ZnPdRhLa2 (P21/m); DFT-r2SCAN; worst-axis ρ0λ 29.8 ×10⁻¹⁶ Ω m²
Au3NiBa6 (P21/c); DFT-r2SCAN; worst-axis ρ0λ 56.4 ×10⁻¹⁶ Ω m²
Zn3Pd2 (R-3m); DFT-r2SCAN; worst-axis ρ0λ 21.7 ×10⁻¹⁶ Ω m²
1T-TaSe2; r2SCAN+rVV10; worst-axis ρ0λ 39.7 ×10⁻¹⁶ Ω m²